NiH (Fm-3m) | PET-OMat | MLIP-predicted thermal pressure coefficient αK_T at 300 K: 10.18 MPa/K